When WNb2C3 [P-3m1] ((0001) plane strained biaxially by -1%) is calculated with PBE, the cell volume per atom is 11 A^3/atom. We ran PET-OMAD-S (machine-learned potential) on ScIn2AlN4 [P4mm] (+2.4% uniaxial strain along [110]) and found that its cell volume per atom is 11 A^3/atom.